ordered W0.75Mo0.25Si2 (space group Cmmm, orthorhombic) by LDA (remark: doubtful: it includes the strain energy of another functional's geometry) -> formation energy -0.5 eV atom⁻¹
ordered Cd0.5Hg0.5Se0.5Te0.5 (space group P-4m2, tetragonal), Al-on-Cd substitution (AlCd), 1 in 8 by r²SCAN -> length of lattice vector a 4.507 Å, lattice parameter c 12.66 Å, mean dopant–neighbour distance over the 4 closest atoms 2.549 Å, per-atom volume change ΔV/V0 -0.201 %
NbMo2Se4Te2, Bi-on-Mo substitution (BiMo) (next to 6 Se) in a sheet, 1 in 6 by HSE (remark: doubtful: it includes the strain energy of another functional's geometry) -> substitution energy 3.4 eV
(001) Ta3Al2C surface (space group P4_132, cubic), 5.3 Å film by r²SCAN -> surface energy 3.0 J/m2
K3WS4 (space group I-43m, cubic) by r2SCAN-L -> density of electronic states g(E) within roughly 0.4 eV on either side of the Fermi level 0.564 states/eV per atom
La3LuCr4C2Si4 (space group Amm2) by GGA-PBEsol -> V/N 17 Å³/atom
Zr6Fe3Al8Ni (space group P-1, triclinic), far pair by GGA-PBEsol (remark: not the ground state; doubtful: two programs disagree under PBEsol) -> net spin magnetisation per cell 0.367 μ_B, maximum local spin moment 1.213 μ_B
cubic tungsten trioxide, Re-on-W substitution (ReW), 1 in 8 by r2SCAN+rVV10 (remark: doubtful) -> net spin magnetisation per cell 0.333 μ_B, maximum local spin moment 0.062 μ_B
(0001) NbRu3 surface (space group P6_3/mmc, hexagonal), 8.7 Å film by rMS-RPBEl -> density of electronic states g(E) within roughly 0.2 eV on either side of the Fermi level 0.958 states/eV per atom
Y2FeZnC (space group P4/mmm, tetragonal), Co-on-Fe substitution (CoFe), 1 in 6 by r²SCAN -> substitution energy -0.5 eV
ScBiSb2Se6 (space group Cm), sheet, 2 layers by rVV10 -> effective mass of electrons 0.23 m_e
NiCu4Al2 (space group R3m, rhombohedral) by r2SCAN+rVV10 -> formation energy -0.1 eV atom⁻¹
TlInAl2Po4 (space group I422, tetragonal) by GGA-PBEsol (remark: doubtful: the cell and its end members may not have kept one structure) -> E_mix (ref. TlAlPo2 and InAlPo2, both I4/mcm) 1.141 meV atom⁻¹
famatinite-type InGa3P4 (space group I-42m), neutral In vacancy, 32-atom cell, from the pure elements by r²SCAN -> defect formation energy 4.5 eV
InAlSe2 (space group R3m), (11-20) surface, 5.6 Å film by r²SCAN -> EA 3.9 eV
ordered Zr0.5Ti0.5PtSi (space group P-4m2, tetragonal), Ga-on-Si substitution (GaSi) (site 2 of 2), 1 in 8 by r2SCAN+rVV10 (remark: doubtful: the moment doesn't fit the electron count, so bands are partly filled on this k-mesh) -> net spin magnetisation per cell 0.799 μ_B, maximum local spin moment 0.218 μ_B
Ba2ZrFeO6 (space group I4/mmm, tetragonal), neutral Ba vacancy (VBa), 30-atom cell by r²SCAN -> density of electronic states g(E) within roughly 0.4 eV on either side of the Fermi level 0.139 states/eV per atom, spin polarisation in the vicinity of the Fermi level 69.77 %, net spin magnetisation per cell 10 μ_B, maximum local spin moment 2.990 μ_B
rock-salt CrN (space group Fm-3m), Mg substituting for Cr, 1 in 16 by GGA-PBEsol (remark: not the ground state) -> density of electronic states g(E) within roughly 0.4 eV on either side of the Fermi level 0.968 states/eV per atom, spin polarisation in the vicinity of the Fermi level 49.37 %, maximum local spin moment 1.794 μ_B
EuH2 (europium(II) hydride) (space group Pnma, orthorhombic) by HSE (remark: doubtful: it includes the strain energy of another functional's geometry) -> formation energy -0.6 eV atom⁻¹
ordered MgGe0.5Si0.5O3 (space group P2_1/c, monoclinic), neutral Ge vacancy (VGe), 40-atom cell by r²SCAN -> average outward relaxation of the first-neighbor shell around the defect 0.178 Å, largest atomic shift in the host crystal 0.447 Å
Ru6IrAg (space group P4/mmm, tetragonal), neutral interstitial O (O_i), 32-atom cell, from the pure elements by optPBE-vdW (remark: doubtful: it includes the strain energy of another functional's geometry) -> defect formation energy 0.2 eV
TiTaMnIr (space group F-43m, cubic) by rMS-RPBEl (remark: doubtful) -> magnetic moment per atom 0.0 Bohr magnetons per atom
Ta2NbAl9 (space group I4/mmm, tetragonal), neutral antisite Al on the Nb sublattice (AlNb), 48-atom cell by r2SCAN+rVV10 -> density of electronic states g(E) within roughly 0.4 eV on either side of the Fermi level 0.241 states/eV per atom
Ca2Ag4Zn3Al (space group P-4m2, tetragonal), neutral Zn vacancy (VZn) (5-fold site), 30-atom cell by r²SCAN -> average outward relaxation of the first-neighbor shell around the defect -0.067 Å, largest atomic shift in the host crystal 0.132 Å
Hf2CSb (space group P6_3/mmc, hexagonal) by HISS -> density of electronic states g(E) within roughly 0.4 eV on either side of the Fermi level 0.356 states/eV per atom
(110) Ba3CuIn surface (space group C2/m, monoclinic), 8.4 Å film by r²SCAN -> average nearest-neighbor distance 3.078 Å, film thickness measured between the outermost atomic centers 7.633 Å, shortest interatomic distance d_min 2.435 Å
In3Se4 (space group R-3m), Hf substituting for In (6-fold site), 1 in 12 by HSE06+D3(BJ) -> substitution energy -0.7 eV
CuBiO3 (space group P21/c), (001) surface, 16.7 Å film by PBEsol+U -> IP 5.6 eV
Pt4PdCu4 (space group I4/mmm, tetragonal) by AM05 -> density of electronic states g(E) within roughly 0.4 eV on either side of the Fermi level 0.834 states/eV per atom
BaCaHf2O6 (space group Imm2), N substituting for O (site 2 of 3), 1 in 18 by BEEF-vdW -> net spin magnetisation per cell 0.999 μ_B, maximum local spin moment 0.523 μ_B
MoSi5C6 (space group P3m1), neutral Si vacancy (site 4 of 5), 48-atom cell, from the pure elements by PET-MAD-S 1.6 (machine-learned potential) -> defect formation energy 7.2 eV
(100) Ta5Mo2 surface (space group I4/mmm, tetragonal), 4.8 Å film by r2SCAN+SOC (remark: doubtful) -> density of electronic states g(E) within roughly 0.2 eV on either side of the Fermi level 0.919 states/eV per atom